Task: estimate the rev-vdW-DF2 result for H2Se adsorbed on Ir(111)-(2×2)-O with 0.25 ML O in fcc hollows (coverage 0.98 × 10¹⁴ cm⁻², molecular state).
Answer: shortest Se-Ir bond length between adsorbate and surface 2.48 Å